Calculated properties

According to r2SCAN, a Zn atom (bonded to 4 O; 3.74 Å from the defect) at an O vacancy holding two H (charge +2; as one H on metal and a hydroxyl; the missing O was bonded to 2 In, 1 Ga and 1 Zn; nearest metals Ga at 1.9 Å, Zn at 2.1 Å, In at 2.3 Å, In at 2.5 Å and Zn at 3.3 Å) in InGaZnO4 (amorphous, quench rate = 3 K/ps) (remark: such values missed their lab check; a learned potential made the glass) has a quadrupole coupling C_Q of ⁶⁷Zn of -11.4 MHz and a field-gradient asymmetry η of 0.44.